Calculated properties

formula; symmetry; system; functional; result
Ag1 Ga2 Sc3; P4/mmm, #123; -; r²SCAN; min. optical phonon freq. at Γ (imag. as negative) 85.46 cm^-1
Au3 K1 Na2 P1 Sb1; R3m, #160; +1.6% biaxial strain in the (0001) plane; PET-OMat-S (machine-learned potential); min. optical phonon freq. at Γ (imag. as negative) 32.37 cm^-1
As1 Sc2 Sn1; R-3m, #166; -; r²SCAN; min. optical phonon freq. at Γ (imag. as negative) 106.9 cm^-1
CdI2-type NiO2; -; +3.6% shear strain between [1-100] and [0001]; r2SCAN+D3(BJ); min. optical phonon freq. at Γ (imag. as negative) 531.4 cm^-1
F2 Fe2 O1 Se2 Sr2; I4/mmm, #139; -; MACE-MPA-0 (machine-learned potential); min. optical phonon freq. at Γ (imag. as negative) 63.43 cm^-1
Cu3Au-type HfPt3; -; -; GGA-PBEsol; min. optical phonon freq. at Γ (imag. as negative) 117.5 cm^-1
Ag1 Al1 Ti1 Zn1; Pmmm, #47; -; GGA-PBEsol; min. optical phonon freq. at Γ (imag. as negative) 108.5 cm^-1
HfSn3S6Se2; R-3m; -; GGA-PBEsol; "min. optical phonon freq. at Γ (imag. as negative) 33.64 cm^-1; direction-averaged lattice contribution to the thermal conductivity at 300 K 2.495 W m⁻¹ K⁻¹; c-axis lattice thermal conductivity at 300 K 3.134 W m⁻¹ K⁻¹; average κ_L at 300 K (isotopically pure) 2.515 W m⁻¹ K⁻¹"